Relaxed structures from a DFT study of La on Hf's site near the interface of monoclinic HfO2(001) on amorphous SiO2

They can include metastable forms and reference structures, such as a clean host or a free molecule. Learned potentials proposed many of the starting structures, and made any amorphous part.

A periodic cell (Hf49LaO178Si39, charge +1), relaxed in r2SCAN:
267
Lattice="11.4649 0 0 0.1224 11.5557 0 0 0 26.6217" pbc="T T T"
O 0.509 4.098 0.043
O 10.437 1.85 0.086
O 1.112 6.755 0.14
O 2.873 8.759 0.072
O 7.933 8.914 0.149
O 3.416 11.341 0.063
O 5.998 3.959 0.198
O 2.728 2.279 0.504
O 0.564 9.308 0.459
O 9.557 5.321 0.567
O 7.351 0.203 0.691
O 6.321 6.419 0.662
Hf 5.562 11.293 0.71
La 3.913 6.799 0.974
Hf 10.023 9.044 0.963
Hf 0.714 2.251 1.209
Hf 7.569 4.671 1.171
Hf 9.043 0.84 1.392
Hf 4.579 3.071 1.439
Hf 0.15 5.621 1.585
Hf 2.338 10.115 1.557
O 8.179 2.761 1.722
Hf 6.994 7.916 1.735
O 5.698 9.469 1.729
O 1.154 0.342 1.777
O 3.499 4.722 1.774
O 10.633 7.375 2.019
O 5.445 1.413 2.386
O 10.063 10.723 2.385
O 0.884 3.755 2.543
O 3.17 8.478 2.641
O 10.741 1.767 2.718
O 7.843 6.116 2.68
O 8.629 8.655 2.745
O 3.927 10.969 2.691
O 6.201 4.076 2.767
O 1.654 6.263 2.858
O 8.122 0.614 3.299
O 3.491 2.779 3.291
O 10.397 5.148 3.285
O 5.712 7.446 3.307
O 1.136 9.747 3.256
Hf 0.169 0.021 3.649
Hf 7.102 2.343 3.646
Hf 2.589 4.593 3.709
Hf 4.795 9.295 3.704
Hf 9.519 6.943 3.766
Hf 3.968 0.999 4.056
Hf 1.744 7.941 4.141
Hf 8.654 10.329 4.088
Hf 10.84 3.356 4.152
Hf 6.315 5.654 4.216
O 1.92 0.73 4.419
O 6.635 9.99 4.377
O 8.821 3.088 4.466
O 4.297 5.357 4.486
O 11.234 7.559 4.605
O 5.861 1.313 5.03
O 10.522 10.556 5.048
O 1.291 3.615 5.112
O 8.225 5.926 5.21
O 3.644 8.224 5.164
O 11.124 1.464 5.325
O 4.357 10.693 5.318
O 6.575 3.783 5.364
O 2.043 6.071 5.437
O 8.94 8.388 5.387
O 3.582 2 5.934
O 1.355 8.983 5.935
O 8.251 11.279 5.916
O 10.484 4.353 5.989
O 5.936 6.638 6.022
Hf 1.573 1.718 6.283
Hf 6.261 10.943 6.272
Hf 8.47 4.053 6.355
Hf 3.907 6.342 6.374
Hf 10.838 8.613 6.36
Hf 9.886 0.406 6.705
Hf 5.306 2.728 6.714
Hf 3.101 9.639 6.749
Hf 0.763 5.048 6.796
Hf 7.701 7.336 6.811
O 2.127 11.428 7.049
O 8.941 2.213 7.109
O 4.365 4.521 7.14
O 6.7 9.117 7.088
O 11.304 6.845 7.249
O 6.197 1.018 7.647
O 1.645 3.335 7.717
O 10.868 10.27 7.654
O 8.568 5.63 7.814
O 3.988 7.94 7.775
O 0.081 1.281 7.938
O 4.767 10.507 7.921
O 7 3.612 7.988
O 9.34 8.182 8.041
O 2.437 5.9 8.054
O 8.815 0.072 8.518
O 4.284 2.42 8.548
O 2 9.286 8.532
O 11.154 4.7 8.647
O 6.646 7.019 8.685
Hf 7.899 1.861 8.898
Hf 5.655 8.795 8.937
Hf 1.075 11.106 8.875
Hf 3.32 4.191 8.975
Hf 10.225 6.502 9.082
Hf 4.696 0.58 9.28
Hf 0.153 2.878 9.371
Hf 7.092 5.189 9.448
Hf 9.376 9.823 9.358
Hf 2.487 7.529 9.454
O 2.696 0.244 9.659
O 7.385 9.527 9.715
O 9.624 2.439 9.859
O 5.082 4.878 9.868
O 0.521 7.094 9.935
O 6.584 0.824 10.25
O 11.262 10.104 10.215
O 2.022 3.153 10.304
O 8.956 5.386 10.442
O 4.416 7.723 10.404
O 0.447 0.977 10.535
O 7.324 3.281 10.535
O 5.13 10.216 10.508
O 2.818 5.585 10.649
O 9.673 7.921 10.727
O 4.31 1.596 11.073
O 2.106 8.812 11.141
O 8.963 10.946 11.133
O 11.254 3.834 11.28
Hf 2.305 1.191 11.52
O 6.7 6.091 11.524
Hf 9.211 3.61 11.601
Hf 4.701 5.894 11.649
Hf 7.054 10.456 11.592
Hf 0.093 8.26 11.714
Hf 6.125 2.181 11.796
Hf 10.743 11.531 11.838
Hf 3.88 9.431 11.912
Hf 1.565 4.56 12.022
Hf 8.41 7.004 12.348
O 7.502 8.732 12.339
O 3.035 11.111 12.331
O 4.992 3.83 12.504
O 1.467 6.909 12.586
O 10.98 9.834 12.724
O 9.637 1.642 12.802
O 2.527 2.864 12.841
O 7.206 0.656 12.877
O 7.606 3.06 13.046
O 4.023 7.683 13.024
O 0.719 0.646 13.121
O 9.365 4.915 13.11
O 5.461 10.482 13.085
O 10.479 7.068 13.153
O 3.267 5.378 13.284
O 4.767 1.559 13.604
Si 3.982 3.059 13.553
Si 2.721 6.875 13.622
Si 8.245 1.693 13.654
O 0.504 4.835 13.655
Si 10.587 5.597 13.946
Si 5.037 0.018 14.253
O 8.086 6.934 14.332
O 1.604 9.825 14.261
Si 0.855 11.301 14.461
O 10.806 11.065 15.042
O 3.835 3.459 15.064
O 2.293 7.408 15.089
O 3.94 10.979 15.088
O 8.2 1.67 15.275
O 6.145 0.235 15.391
O 10.421 5.409 15.543
Si 1.592 8.807 15.542
O 8.949 9.156 15.48
O 1.56 0.437 15.69
Si 8.23 7.704 15.732
O 11.498 8.659 15.92
Si 10.336 9.807 15.971
Si 6.883 1.388 16.238
Si 2.914 11.126 16.315
O 5.99 2.747 16.399
O 6.763 7.89 16.355
Si 4.593 3.588 16.475
O 4.751 5.179 16.693
O 2.407 9.617 16.701
O 9.046 6.959 16.949
Si 10.262 5.903 17.077
O 3.553 3 17.549
O 10.195 10.352 17.467
O 3.449 0.344 17.557
O 0.164 6.616 17.569
O 4.578 7.722 17.618
O 7.185 0.798 17.71
Si 6.091 8.326 17.744
Si 4.206 6.157 17.874
O 6.32 9.912 17.855
O 2.629 6.005 18.095
O 10.008 4.742 18.219
Si 3.1 1.705 18.384
O 1.519 1.704 18.684
Si 7.025 11.088 18.717
Si 1.222 6.395 18.765
Si 10.059 10.599 19.045
O 6.688 7.674 19.118
O 5.009 5.638 19.176
O 10.746 0.384 19.425
O 8.466 10.7 19.368
O 1.375 7.741 19.628
O 3.993 1.737 19.713
Si 10.72 4.41 19.675
O 0.667 5.205 19.709
Si 0.386 1.486 19.827
O 11.02 2.855 19.943
O 10.76 9.384 19.862
O 5.939 11.373 19.878
Si 6.17 6.411 19.984
O 7.4 5.422 20.271
O 1.813 10.165 20.443
Si 0.735 8.943 20.47
Si 4.825 0.781 20.706
O 9.813 4.877 20.937
O 1.177 1.04 21.195
O 5.474 6.814 21.405
Si 8.33 5.011 21.529
O 3.67 0.006 21.576
O 5.856 1.682 21.554
Si 2.182 11.272 21.582
O 5.251 4.184 21.917
O 0.529 8.515 22.026
O 7.766 3.592 22.145
Si 6.262 3.002 22.365
Si 5.019 5.69 22.475
O 8.246 6.206 22.648
O 3.496 5.762 22.945
O 1.681 10.649 23.017
Si 0.727 9.358 23.39
O 5.932 5.859 23.807
O 6.039 2.548 23.919
Si 7.359 6.573 23.968
O 10.752 9.812 23.958
O 10.077 0.71 24.305
O 1.648 4.68 24.296
O 7.12 8.128 24.319
O 11.183 3.001 24.409
Si 3.149 5.213 24.437
O 8.243 10.413 24.493
O 3.509 1.477 24.587
O 1.336 8.427 24.559
O 10.687 5.524 24.778
Si 9.774 10.773 24.785
Si 4.777 2.498 24.901
O 4.066 3.944 24.916
Si 0.297 4.369 25.054
Si 11.036 1.622 25.184
O 8.123 5.897 25.234
Si 7.26 9.411 25.31
O 3.354 6.385 25.477
O 1.076 1.073 25.639
O 5.901 10.173 25.707
Si 9.621 6.184 25.785
Si 2.703 1.098 25.946
O 10.014 7.715 26.015
Si 1.432 8.226 26.151
O 5.175 1.805 26.358
O 9.932 10.795 26.411

A periodic cell (Hf49LaO178Si39, charge +4, net moment 1 μB), relaxed in r2SCAN:
267
Lattice="11.4649 0 0 0.1224 11.5557 0 0 0 26.6217" pbc="T T T"
O 0.548 4.092 0.025
O 10.486 1.836 0.099
O 1.227 6.745 0.1
O 2.962 8.752 0.083
O 3.438 11.34 0.068
O 6.019 4.024 0.152
O 7.975 8.881 0.174
O 0.625 9.281 0.436
O 2.769 2.259 0.523
O 9.609 5.306 0.559
O 6.33 6.346 0.702
O 7.34 0.096 0.896
Hf 5.444 11.267 0.854
Hf 10.075 8.998 0.969
La 3.956 6.8 1.063
Hf 0.772 2.228 1.197
Hf 7.669 4.638 1.181
Hf 9.188 0.818 1.432
Hf 4.609 3.063 1.454
Hf 0.186 5.567 1.596
Hf 2.343 10.081 1.572
O 8.221 2.722 1.707
Hf 7.041 7.87 1.727
O 5.689 9.383 1.715
O 1.188 0.314 1.789
O 3.537 4.708 1.777
O 10.719 7.343 2.022
O 5.484 1.358 2.366
O 10.13 10.69 2.425
O 0.925 3.716 2.545
O 10.764 1.725 2.713
O 7.901 6.069 2.674
O 3.199 8.452 2.664
O 8.686 8.608 2.743
O 3.996 10.94 2.657
O 6.245 4.03 2.754
O 1.698 6.231 2.854
O 8.143 0.57 3.262
O 3.552 2.751 3.294
O 10.435 5.105 3.261
O 5.761 7.409 3.317
O 1.177 9.716 3.276
Hf 7.159 2.322 3.642
Hf 2.63 4.564 3.722
Hf 4.845 9.246 3.723
Hf 0.34 11.542 3.677
Hf 9.568 6.912 3.771
Hf 4.007 0.969 4.077
Hf 8.706 10.282 4.102
Hf 10.883 3.322 4.164
Hf 6.359 5.614 4.218
Hf 1.78 7.902 4.166
O 1.973 0.699 4.428
O 6.681 9.965 4.368
O 8.868 3.028 4.487
O 4.341 5.33 4.482
O 11.275 7.517 4.627
O 5.904 1.294 5.022
O 1.333 3.582 5.113
O 10.572 10.525 5.077
O 8.272 5.905 5.202
O 3.689 8.193 5.176
O 11.172 1.437 5.328
O 4.399 10.662 5.316
O 6.628 3.759 5.364
O 2.087 6.037 5.438
O 8.98 8.373 5.381
O 3.629 1.969 5.942
O 8.298 11.284 5.904
O 10.525 4.349 5.973
O 5.98 6.604 6.022
O 1.403 8.94 5.966
Hf 1.619 1.694 6.295
Hf 6.309 10.928 6.272
Hf 8.514 4.035 6.366
Hf 3.954 6.321 6.377
Hf 10.88 8.594 6.373
Hf 9.932 0.391 6.728
Hf 5.357 2.708 6.717
Hf 0.798 5.029 6.799
Hf 7.736 7.322 6.804
Hf 3.151 9.614 6.766
O 4.403 4.497 7.138
O 6.736 9.102 7.083
O 2.161 11.393 7.054
O 9.038 2.225 7.174
O 11.354 6.828 7.273
O 6.258 1.002 7.652
O 1.678 3.321 7.716
O 10.917 10.248 7.683
O 8.598 5.622 7.804
O 4.03 7.912 7.789
O 0.127 1.262 7.943
O 4.813 10.492 7.923
O 7.045 3.592 7.993
O 9.379 8.169 8.032
O 2.47 5.883 8.059
O 8.859 0.055 8.528
O 4.336 2.404 8.549
O 2.067 9.268 8.594
O 11.171 4.676 8.656
O 6.69 7.021 8.694
Hf 7.951 1.847 8.924
Hf 5.703 8.79 8.946
Hf 1.127 11.084 8.882
Hf 3.365 4.165 8.966
Hf 10.254 6.492 9.082
Hf 4.755 0.566 9.277
Hf 0.188 2.86 9.374
Hf 7.124 5.185 9.443
Hf 9.417 9.795 9.357
Hf 2.524 7.479 9.453
O 2.757 0.228 9.648
O 7.423 9.569 9.701
O 5.109 4.88 9.872
O 9.683 2.266 10.028
O 0.524 7.126 9.984
O 6.633 0.832 10.265
O 2.06 3.128 10.285
O 11.313 10.11 10.273
O 8.998 5.369 10.407
O 4.424 7.727 10.431
O 0.533 0.988 10.499
O 7.379 3.288 10.535
O 5.178 10.215 10.521
O 2.825 5.566 10.644
O 9.672 7.957 10.712
O 4.359 1.575 11.078
O 9.019 10.931 11.148
O 2.116 8.777 11.203
O 11.291 3.789 11.302
Hf 2.384 1.151 11.506
O 6.733 6.077 11.534
Hf 9.231 3.672 11.637
Hf 7.079 10.494 11.603
Hf 4.733 5.891 11.655
Hf 11.511 8.362 11.673
Hf 10.564 0.296 11.758
Hf 6.155 2.217 11.803
Hf 1.624 4.495 11.989
Hf 3.989 9.439 11.968
O 7.444 8.752 12.319
O 3.006 11.047 12.315
Hf 8.381 7.055 12.404
O 4.971 3.835 12.499
O 1.542 7.173 12.533
O 10.601 10.008 12.686
O 7.248 0.716 12.879
O 9.645 1.761 12.892
O 2.536 2.83 12.855
O 0.658 0.603 13.064
O 7.604 3.137 13.068
O 9.443 5.013 13.092
O 4.096 7.7 13.083
O 5.486 10.525 13.091
O 3.231 5.429 13.226
O 10.489 7.223 13.154
O 0.598 5.116 13.545
O 4.771 1.565 13.62
Si 3.994 3.05 13.577
Si 2.757 6.928 13.632
Si 8.222 1.774 13.718
Si 10.636 5.743 13.939
O 1.4 9.775 14.149
Si 5.032 0.03 14.287
O 8.068 6.969 14.348
Si 0.768 11.297 14.433
O 3.896 10.959 15.037
O 10.721 11.054 14.996
O 3.846 3.543 15.051
O 2.226 7.414 15.07
O 8.157 1.726 15.323
O 6.124 0.254 15.424
O 10.507 5.506 15.522
Si 1.475 8.796 15.494
O 8.853 9.192 15.535
O 1.518 0.433 15.606
Si 8.17 7.717 15.773
O 11.392 8.652 15.891
Si 10.254 9.825 15.993
Si 6.842 1.416 16.293
Si 2.865 11.129 16.268
O 5.935 2.76 16.429
O 6.702 7.88 16.388
Si 4.55 3.62 16.507
O 2.311 9.632 16.604
O 4.731 5.197 16.767
O 9.009 6.948 16.942
Si 10.267 5.946 17.08
O 3.388 0.346 17.503
O 3.465 2.996 17.509
O 10.209 10.422 17.465
O 0.123 6.707 17.614
O 4.513 7.761 17.628
O 7.156 0.821 17.75
Si 6.024 8.364 17.765
O 6.268 9.951 17.843
Si 4.152 6.198 17.916
O 2.573 6.025 18.079
O 10.022 4.755 18.184
Si 3.044 1.698 18.36
O 1.471 1.676 18.681
Si 6.995 11.092 18.739
Si 1.194 6.44 18.792
Si 10.038 10.621 19.058
O 6.612 7.745 19.157
O 4.917 5.725 19.258
O 8.44 10.674 19.355
O 10.691 0.411 19.475
O 3.977 1.723 19.659
Si 10.697 4.442 19.665
O 0.635 5.249 19.727
O 1.396 7.774 19.662
Si 0.345 1.51 19.843
O 10.755 9.395 19.843
O 11 2.891 19.944
O 5.932 11.378 19.919
Si 6.106 6.487 20.033
O 7.341 5.495 20.289
Si 0.727 8.981 20.473
O 1.791 10.214 20.454
Si 4.801 0.809 20.698
O 9.767 4.922 20.907
O 1.147 1.088 21.213
O 5.802 1.751 21.539
Si 8.295 5.062 21.516
O 5.456 6.88 21.484
O 3.646 0.061 21.589
Si 2.163 11.326 21.585
O 5.193 4.243 21.98
O 0.506 8.568 22.036
O 7.727 3.645 22.129
Si 6.231 3.053 22.355
Si 5.008 5.749 22.539
O 8.223 6.238 22.671
O 1.675 10.704 23.034
O 3.49 5.86 23.054
Si 0.768 9.386 23.393
O 6.05 2.595 23.92
O 5.916 5.89 23.885
Si 7.352 6.596 23.994
O 10.828 9.774 24.096
O 1.618 4.548 24.219
O 10.107 0.676 24.325
O 11.1 2.994 24.416
Si 3.073 5.14 24.431
O 7.069 8.146 24.38
O 1.456 8.444 24.524
O 8.294 10.381 24.51
O 3.56 1.49 24.604
O 10.725 5.541 24.771
Si 9.81 10.755 24.825
Si 4.81 2.527 24.915
O 4.062 3.973 24.968
Si 0.274 4.337 25.031
Si 11.055 1.61 25.18
O 8.147 5.937 25.261
Si 7.307 9.416 25.35
O 1.111 1.102 25.643
O 3.075 6.32 25.563
Si 9.657 6.192 25.776
O 6.03 10.301 25.811
Si 2.74 1.102 25.934
O 10.089 7.703 26.043
Si 1.534 8.247 26.104
O 5.247 1.893 26.391
O 9.894 10.825 26.478

A periodic cell (Hf49LaO178Si39, charge +1), relaxed in r2SCAN:
267
Lattice="11.4649 0 0 0.1224 11.5557 0 0 0 26.6217" pbc="T T T"
O 0.565 4.111 0.026
O 10.528 1.825 0.057
O 5.82 3.999 0.079
O 2.868 8.822 0.069
O 1.188 6.765 0.187
O 7.923 8.859 0.17
O 3.558 11.386 0.163
O 2.806 2.307 0.529
O 0.55 9.304 0.484
O 9.513 5.278 0.574
O 7.306 0.166 0.746
O 6.333 6.277 0.704
La 3.903 6.809 0.881
Hf 5.579 11.094 0.88
Hf 10.014 9.002 0.958
Hf 0.737 2.247 1.23
Hf 7.605 4.638 1.179
Hf 9.033 0.796 1.365
Hf 4.493 3.117 1.616
Hf 0.176 5.628 1.583
Hf 2.339 10.093 1.601
O 8.15 2.727 1.676
Hf 7.024 7.794 1.747
O 5.677 9.296 1.745
O 1.209 0.349 1.793
O 3.48 4.779 1.864
O 10.618 7.343 2.019
O 5.379 1.374 2.347
O 10.059 10.687 2.385
O 0.894 3.743 2.552
O 10.746 1.747 2.699
O 6.175 4.022 2.739
O 7.874 6.01 2.689
O 3.166 8.429 2.655
O 3.99 10.881 2.716
O 8.623 8.595 2.762
O 1.601 6.252 2.909
O 8.133 0.583 3.287
O 10.41 5.123 3.288
O 5.762 7.381 3.347
O 1.138 9.734 3.264
O 3.452 2.763 3.352
Hf 7.121 2.298 3.638
Hf 0.155 0.008 3.659
Hf 2.547 4.619 3.781
Hf 9.53 6.907 3.792
Hf 4.801 9.201 3.758
Hf 3.961 0.941 4.084
Hf 8.657 10.286 4.095
Hf 10.832 3.337 4.159
Hf 1.736 7.93 4.163
Hf 6.307 5.595 4.256
O 1.92 0.683 4.43
O 6.63 9.966 4.36
O 8.813 3.064 4.454
O 4.296 5.307 4.527
O 11.23 7.54 4.617
O 5.858 1.28 5.004
O 10.523 10.533 5.047
O 1.276 3.589 5.133
O 8.22 5.902 5.219
O 3.642 8.179 5.188
O 11.123 1.436 5.318
O 4.358 10.652 5.331
O 6.577 3.739 5.362
O 8.941 8.366 5.399
O 2.041 6.043 5.457
O 3.583 1.95 5.945
O 1.351 8.966 5.938
O 8.248 11.248 5.908
O 10.474 4.328 5.991
O 5.934 6.591 6.044
Hf 1.566 1.686 6.304
Hf 6.261 10.911 6.287
Hf 8.465 4.024 6.374
Hf 3.904 6.307 6.418
Hf 10.836 8.589 6.384
Hf 9.881 0.378 6.718
Hf 5.298 2.697 6.73
Hf 0.751 5.018 6.829
Hf 7.7 7.31 6.83
Hf 3.093 9.611 6.781
O 8.937 2.184 7.105
O 6.691 9.088 7.083
O 2.131 11.404 7.063
O 4.364 4.485 7.157
O 11.304 6.822 7.261
O 6.193 0.988 7.64
O 1.641 3.3 7.726
O 10.863 10.244 7.658
O 8.565 5.599 7.818
O 3.986 7.912 7.793
O 0.076 1.25 7.939
O 4.766 10.477 7.933
O 6.996 3.582 7.989
O 2.436 5.867 8.069
O 9.336 8.155 8.05
O 8.806 0.044 8.515
O 1.986 9.255 8.526
O 4.281 2.391 8.552
O 11.148 4.674 8.649
O 6.65 6.999 8.693
Hf 7.897 1.836 8.911
Hf 1.075 11.078 8.895
Hf 3.319 4.166 9.007
Hf 5.652 8.773 8.961
Hf 10.222 6.482 9.106
Hf 4.69 0.555 9.298
Hf 0.154 2.852 9.389
Hf 9.369 9.797 9.378
Hf 7.088 5.168 9.466
Hf 2.488 7.516 9.49
O 2.695 0.213 9.677
O 7.378 9.511 9.72
O 9.621 2.413 9.856
O 5.082 4.854 9.877
O 0.524 7.057 9.952
O 11.253 10.093 10.219
O 6.581 0.809 10.251
O 2.018 3.139 10.313
O 8.957 5.363 10.439
O 4.428 7.703 10.41
O 0.445 0.958 10.542
O 7.325 3.26 10.537
O 5.125 10.201 10.524
O 2.825 5.57 10.666
O 9.682 7.902 10.729
O 4.307 1.587 11.074
O 2.111 8.811 11.127
O 8.959 10.927 11.141
O 11.248 3.819 11.274
Hf 2.301 1.176 11.54
O 6.702 6.07 11.521
Hf 9.21 3.588 11.608
Hf 7.05 10.428 11.615
Hf 4.696 5.885 11.665
Hf 0.112 8.224 11.734
Hf 6.118 2.164 11.803
Hf 10.743 11.504 11.847
Hf 3.856 9.436 11.928
Hf 1.544 4.56 12.06
Hf 8.406 6.987 12.366
O 7.505 8.714 12.35
O 3.035 11.118 12.365
O 4.993 3.822 12.507
O 1.46 6.861 12.608
O 10.993 9.808 12.729
O 9.631 1.63 12.799
O 2.526 2.857 12.848
O 7.206 0.641 12.885
O 7.596 3.046 13.047
O 4.013 7.674 13.02
O 0.706 0.647 13.126
O 9.347 4.893 13.107
O 5.467 10.476 13.105
O 10.475 7.033 13.155
O 3.275 5.364 13.307
O 4.767 1.558 13.607
Si 3.979 3.058 13.556
Si 2.715 6.863 13.626
Si 8.242 1.684 13.657
O 0.465 4.75 13.675
Si 10.576 5.558 13.949
Si 5.041 0.019 14.261
O 8.075 6.901 14.338
O 1.614 9.83 14.27
Si 0.86 11.304 14.464
O 3.825 3.45 15.07
O 2.308 7.415 15.097
O 3.954 10.977 15.11
O 10.815 11.064 15.052
O 8.204 1.684 15.279
O 6.142 0.267 15.404
O 8.974 9.141 15.43
O 10.396 5.401 15.548
Si 1.605 8.811 15.549
O 1.567 0.45 15.685
Si 8.233 7.707 15.71
O 11.512 8.656 15.928
Si 10.341 9.795 15.961
Si 6.881 1.426 16.238
O 6.768 7.967 16.313
Si 2.913 11.137 16.32
O 5.993 2.789 16.398
Si 4.588 3.615 16.471
O 4.737 5.21 16.672
O 2.404 9.631 16.714
O 9.031 6.971 16.948
Si 10.246 5.91 17.072
O 10.158 10.316 17.463
O 3.426 0.372 17.564
O 3.552 3.034 17.557
O 0.16 6.608 17.558
O 4.58 7.778 17.565
O 7.18 0.861 17.723
Si 6.08 8.414 17.685
Si 4.222 6.215 17.843
O 6.273 10.004 17.809
O 2.65 6.063 18.1
O 9.997 4.751 18.219
Si 3.065 1.738 18.371
O 1.482 1.747 18.663
Si 7 11.139 18.706
Si 1.222 6.395 18.752
Si 10.028 10.602 19.033
O 5.066 5.727 19.134
O 6.706 7.798 19.06
O 10.726 0.39 19.384
O 8.435 10.722 19.358
O 1.319 7.728 19.644
O 3.929 1.761 19.719
Si 10.729 4.418 19.66
O 0.703 5.165 19.665
Si 0.354 1.495 19.805
Si 6.216 6.533 19.926
O 10.725 9.405 19.884
O 5.919 11.419 19.879
O 10.978 2.857 19.955
O 7.473 5.581 20.216
O 1.794 10.148 20.447
Si 0.697 8.94 20.48
Si 4.782 0.812 20.694
O 9.857 4.945 20.925
O 1.146 1.033 21.169
O 5.522 6.947 21.344
O 5.788 1.759 21.53
Si 8.362 5.102 21.473
O 3.64 0.025 21.579
Si 2.152 11.27 21.571
O 5.224 4.313 21.778
O 7.75 3.664 21.99
O 0.499 8.518 22.04
Si 6.236 3.13 22.222
Si 5.005 5.813 22.37
O 8.272 6.237 22.651
O 3.47 5.954 22.797
O 1.647 10.658 23.016
Si 0.703 9.358 23.403
O 5.914 5.903 23.719
O 6.055 2.777 23.81
Si 7.345 6.594 23.946
O 10.726 9.792 23.987
O 1.551 5.024 24.248
O 10.168 0.7 24.32
Si 3.091 5.452 24.297
O 7.13 8.149 24.315
O 11.435 2.953 24.384
O 8.231 10.446 24.543
O 3.876 4.047 24.631
O 1.323 8.434 24.577
O 3.812 1.465 24.782
Si 4.782 2.771 24.755
O 10.556 5.375 24.779
Si 9.775 10.786 24.809
Si 0.331 4.396 25.037
Si 11.174 1.593 25.172
O 8.059 5.896 25.237
Si 7.258 9.407 25.34
O 3.492 6.513 25.381
O 1.221 1.021 25.629
Si 9.571 6.141 25.781
O 5.887 10.127 25.767
Si 2.82 1.102 26.015
O 10.03 7.648 26.024
Si 1.428 8.24 26.173
O 5.467 2.599 26.311
O 9.916 10.799 26.436
